{"compound": "tetragonal Zr3Ag2", "space_group": "I4/mmm, no. 139", "method": "r2SCAN", "electron occupation of the 4d subshell per zirconium atom": 3.1, "occupied Zr 4d band centre relative to E_F [eV]": -1.50, "electron occupation of the 4d subshell per silver atom": 9.7, "occupied Ag 4d band centre relative to E_F [eV]": -5.25}
{"compound": "tetragonal Ti4TaMn5", "space_group": "P4/mmm, no. 123", "method": "r2SCAN", "minimum Ti–Mn interatomic distance [angstrom]": 2.58, "minimum Ta–Mn interatomic distance [angstrom]": 2.63}
{"compound": "orthorhombic La5RhGa2", "space_group": "Pbam, no. 55", "method": "r2SCAN", "intraband plasma frequency [eV]": 1.89, "√⟨v_F²⟩ [×10⁵ m/s]": 2.16, "figure of merit ρ_0λ [×10⁻¹⁶ Ω m²]": 31.6, "minimum plasma frequency [eV]": 1.79, "largest principal value of ω_p [eV]": 2.02, "best-axis ρλ [×10⁻¹⁶ Ω m²]": 29.5}
{"compound": "cubic TiNbMoMn", "space_group": "F-43m, no. 216", "method": "r2SCAN", "mean Bader atomic volume of titanium [Å3]": 10.6, "mean Bader atomic volume of niobium [Å3]": 16.2, "mean Bader atomic volume of molybdenum [Å3]": 20.4, "mean Bader atomic volume of manganese [Å3]": 15.4}